We ran HSE06 on the (001) facet of monoclinic nickel metasilicate (NiSiO3) (No. 15) (4.9 Å film) (remark: doubtful: the cells may differ in a second way, such as a distortion that only some of them made, so their differences needn't come from the stated change) and found that its ionization energy is 7.0 eV.
When a free-standing 2D crystal of monoclinic ZrSnS4 (No. 15) (1 layer) is calculated with r²SCAN+D3(BJ), the cleavage energy is 0.3 J/m².
We ran WC on tetragonal BaAgO2 (No. 123) and found that its density of states within about 0.4 eV of the Fermi level is 0.245 states/eV per atom.
We ran LDA on I substituting for Se (5-fold site) in BaSe3 (Cmcm) (1 in 24) (remark: doubtful: it includes the strain energy of another functional's geometry) and found that its substitution energy is -0.9 eV.
When Ba2RhPdGa (P4/nmm) is calculated with r2SCAN, the density of states within about 0.4 eV of the Fermi level is 0.409 states/eV per atom.
When orthorhombic Sr2PdLiAs2 (No. 38) is calculated with r2SCAN, the lattice constant a is 8.643 Å, the lattice constant b is 4.349 Å, the lattice constant c is 7.542 Å, the density is 5.136 g/cm³, the mean distance to the nearest neighbour is 2.769 Å and the mean distance from Li to its 3 nearest neighbours is 2.512 Å.
We ran PBEsol on a (110)-oriented cubic TiTaNbIr surface (No. 216) (13.4 Å film) and found that its surface energy is 2.6 J/m².
When the (110) surface of TiRuCoAl (F-43m) (6.3 Å film) is calculated with LDA, the work function is 4.8 eV.
When Va_Te⁰ in tetragonal RbLiTe (No. 129) (48-atom cell, from the pure elements) is calculated with AM05 (remark: doubtful: it includes the strain energy of another functional's geometry), the formation energy is 3.9 eV.
We ran optB88-vdW on rhombohedral Ru2Pt3 (No. 166) and found that its density of states within about 0.2 eV of the Fermi level is 1.051 states/eV per atom.
When a neutral C vacancy (site 1 of 3) in Ti6Cr2C3N5 (P1) (32-atom cell) is calculated with PBEsol, the density of states within about 0.4 eV of the Fermi level is 0.410 states/eV per atom, the spin polarisation near the Fermi level is 0.76 %, the net spin moment of the cell is 6.695 μB and the largest spin moment on one atom is 1.796 μB.
We ran MEAM (force field) on tetragonal Mn2FeCo (No. 139) and found that its volume is 12 Å³ per atom.
When a (110)-oriented orthorhombic GaAlNAs surface (No. 17) (10.7 Å film) is calculated with HSEsol, the computed smallest direct gap is 0.942 eV.
When Hf_Y in tetragonal Y2BiO2 (No. 139) (10% Hf) is calculated with PBEsol, the density of states within about 0.4 eV of the Fermi level is 0.131 states/eV per atom.
We ran r2SCAN on CaHfIrGa (F-43m) and found that its Poisson's ratio (Hill average) is 0.313, its longitudinal speed of sound in a polycrystal is 4.309 km/s, its transverse speed of sound in a polycrystal is 2.248 km/s and its elastic Debye temperature is 287.7 K.
We ran r²SCAN+D3(BJ) on monoclinic HfZrTi2S8 (No. 10) and found that its mean distance from Ti to its 6 nearest neighbours is 2.442 Å.